Computed values

MACE-MPA-0 (machine-learned potential) gives the orthorhombic V₄Ni₂P₃ (010) surface (Amm2) (t_film = 10.5 Å) a surface energy of 1.9 J/m2.
DFT (LDA) predicts that a sheet of HfSn2S3Se3 (R3) (2 layers) (remark: doubtful) has an electron affinity of 5.9 eV.
DFT-r2SCAN gives a neutral Hf vacancy (site 2 of 2) in Hf4GeC2S (P-6m2) (32-atom cell) a density of states within about 0.4 eV of the Fermi level of 0.271 states/eV per atom.
DFT-PBEsol gives the tetragonal La₅PtZn₄ (110) surface (P4/mmm) (t_film = 10.5 Å) a density of states within about 0.2 eV of the Fermi level of 0.858 states/eV per atom.
DFT-r2SCAN gives monoclinic H₄CoO₂Br₂ (C2/m) (remark: doubtful) a calculated widest gap near the Fermi level of 1.597 eV.
DFT (LDA) predicts that Sc3Cu2Ga9 (Immm) has a density of states within about 0.4 eV of the Fermi level of 0.353 states/eV per atom.
DFT-PBEsol gives the orthorhombic MgZn₂S₂Te (010) surface (Imm2) (t_film = 10.2 Å) an ionization potential of 5.0 eV.
HSE12 gives monoclinic Pt₂Co₃Ni₂Al₇ (P2/m) a magnetic moment of 0.3 μB/atom.